First-principles data

We ran harmonic transition-state theory on rev-vdW-DF2 on the elementary step (CH<sub>3</sub>)<sub>3</sub>CNH<sub>2</sub>* + * → CH<sub>3</sub>C(CH<sub>2</sub>)(CH<sub>3</sub>)NH<sub>2</sub>* + H* on Rh(111) (remark: this method missed its lab check on barriers) and found that its log10(k<sub>1</sub>/s⁻¹), forward step, T = 200 °C is 6.9, its log10(k<sub>1</sub>/s⁻¹), forward step, T = 300 °C is 7.9, its log10(k<sub>1</sub>/s⁻¹), forward step, T = 400 °C is 8.6, its 300 °C reverse rate constant per site at unit coverages, log10(k/s⁻¹) is 7.4 and its log10 of the reactive sticking probability at 300 °C is 0.0. When the reaction Al(CH3)I* → AlI* + CH3* on Mo(111) is calculated with harmonic transition-state theory on RPBE//rev-vdW-DF2, the log10(k<sub>1</sub>/s⁻¹), forward step, T = 200 °C is 10.3, the log10(k<sub>1</sub>/s⁻¹), forward step, T = 300 °C is 10.8, the log10(k<sub>1</sub>/s⁻¹), forward step, T = 400 °C is 11.2 and the 300 °C reverse rate constant per site at unit coverages, log10(k/s⁻¹) is 10.5. When the elementary step CCHCHCHC* → CHCHCHC* + C* over Ru(0001) in the presence of 3.9 preadsorbed N* per nm² (1.02 nm² cell) is calculated with harmonic transition-state theory on RPBE//rev-vdW-DF2 (remark: the layer rearranges into a higher form than its reference, and a lower one may exist; the search may have missed a lower arrangement of the layer), the log10(k<sub>1</sub>/s⁻¹), forward step, T = 200 °C is -6.1, the log10(k<sub>1</sub>/s⁻¹), forward step, T = 300 °C is -2.7, the log10(k<sub>1</sub>/s⁻¹), forward step, T = 400 °C is -0.4 and the 300 °C reverse rate constant per site at unit coverages, log10(k/s⁻¹) is 7.5. We ran harmonic transition-state theory on rev-vdW-DF2 on the reaction CH3C(C)O* → CH3CO* + C* on Ir(111) (remark: this method missed its lab check on barriers) and found that its log10(k<sub>1</sub>/s⁻¹), forward step, T = 200 °C is 5.1, its log10(k<sub>1</sub>/s⁻¹), forward step, T = 300 °C is 6.2, its log10(k<sub>1</sub>/s⁻¹), forward step, T = 400 °C is 7.0 and its 300 °C reverse rate constant per site at unit coverages, log10(k/s⁻¹) is 5.4. We ran harmonic transition-state theory on optB88-vdW//rev-vdW-DF2 on the reaction cyclo[C(CH2CH3)CH2CH2CH2CH2]* → cyclo[C(CH2CH3)CH2CH2CH2CH]* + H* on Al/Ni-terminated NiAl(110) (remark: the same calculation in rev-vdW-DF2 missed its lab check on barriers) and found that its log10(k<sub>1</sub>/s⁻¹), forward step, T = 200 °C is 11.9, its log10(k<sub>1</sub>/s⁻¹), forward step, T = 300 °C is 12.2, its log10(k<sub>1</sub>/s⁻¹), forward step, T = 400 °C is 12.5 and its 300 °C reverse rate constant per site at unit coverages, log10(k/s⁻¹) is 7.3. We ran harmonic transition-state theory on r2SCAN+rVV10//rev-vdW-DF2 on adsorbed Si<sub>3</sub>H<sub>8</sub> + adsorbed I → adsorbed SiH<sub>3</sub>SiH<sub>2</sub>SiH<sub>2</sub> + adsorbed HI on Si-terminated tetragonal MoSi<sub>2</sub>(112) (remark: the same calculation in rev-vdW-DF2 missed its lab check on barriers) and found that its log10 of the forward rate constant in s⁻¹ at 200 °C, per site at unit coverages is 0.6, its log10 of the forward rate constant in s⁻¹ at 300 °C, per site at unit coverages is 2.6, its log10 of the forward rate constant in s⁻¹ at 400 °C, per site at unit coverages is 4.1 and its 300 °C reverse rate constant per site at unit coverages, log10(k/s⁻¹) is 8.2. We ran harmonic transition-state theory on rev-vdW-DF2 on the surface reaction Al(N(CH<sub>3</sub>)<sub>2</sub>)3Cl(ads) → Al(N(CH<sub>3</sub>)<sub>2</sub>)2Cl(ads) + N(CH<sub>3</sub>)<sub>2</sub>(ads) on aluminum-terminated Al<sub>3</sub>Ta(110) (remark: this method missed its lab check on barriers; the barrier may be too low, as DFT didn't follow the whole path) and found that its log10(k<sub>1</sub>/s⁻¹), forward step, T = 200 °C is 10.2, its log10(k<sub>1</sub>/s⁻¹), forward step, T = 300 °C is 10.7, its log10(k<sub>1</sub>/s⁻¹), forward step, T = 400 °C is 11.0 and its 300 °C reverse rate constant per site at unit coverages, log10(k/s⁻¹) is 1.1. We ran harmonic transition-state theory on r2SCAN+rVV10//rev-vdW-DF2 on CH<sub>2</sub>C(O)CHC(O)O* dissociation into CH<sub>2</sub>C(CH)O* and CO<sub>2</sub>* on Cu(111) (remark: the same calculation in rev-vdW-DF2 missed its lab check on barriers) and found that its log10(k<sub>1</sub>/s⁻¹), forward step, T = 200 °C is 1.3, its log10(k<sub>1</sub>/s⁻¹), forward step, T = 300 °C is 3.6, its log10(k<sub>1</sub>/s⁻¹), forward step, T = 400 °C is 5.3 and its 300 °C reverse rate constant per site at unit coverages, log10(k/s⁻¹) is 8.9. We ran harmonic transition-state theory on rev-vdW-DF2 on TaF<sub>2</sub>(a) → TaF(a) + F(a) on the Si-terminated (10-12) face of TaSi<sub>2</sub> (remark: this method missed its lab check on barriers) and found that its log10(k<sub>1</sub>/s⁻¹), forward step, T = 200 °C is 10.5, its log10(k<sub>1</sub>/s⁻¹), forward step, T = 300 °C is 10.8, its log10(k<sub>1</sub>/s⁻¹), forward step, T = 400 °C is 11.0 and its 300 °C reverse rate constant per site at unit coverages, log10(k/s⁻¹) is 10.0. We ran harmonic transition-state theory on r2SCAN+rVV10//rev-vdW-DF2 on the reaction Ti(CH3CH(CH2)CH3)I3* + H* → TiI3* + CH3CH(CH3)CH3* on Al-terminated Al3Ti(110) (remark: the same calculation in rev-vdW-DF2 missed its lab check on barriers; may include the slab's own magnetism; the path may rise further; only an estimate, as no saddle converged) and found that its log10 of the forward rate constant in s⁻¹ at 200 °C, per site at unit coverages is 4.4, its log10 of the forward rate constant in s⁻¹ at 300 °C, per site at unit coverages is 6.0 and its log10 of the forward rate constant in s⁻¹ at 400 °C, per site at unit coverages is 7.1. When the dissociation of adsorbed CH<sub>3</sub>CH(CH<sub>3</sub>)OH into adsorbed CH<sub>3</sub>CH(CH<sub>3</sub>)O and adsorbed H on the Si-terminated (021) surface of C49-TiSi<sub>2</sub> (indexed with a < c < b) is calculated with harmonic transition-state theory on RPBE//rev-vdW-DF2, the log10(k<sub>1</sub>/s⁻¹), forward step, T = 200 °C is 5.8, the log10(k<sub>1</sub>/s⁻¹), forward step, T = 300 °C is 6.9, the log10(k<sub>1</sub>/s⁻¹), forward step, T = 400 °C is 7.7, the 300 °C reverse rate constant per site at unit coverages, log10(k/s⁻¹) is -2.1 and the log10 of the reactive sticking probability at 300 °C is -9.7.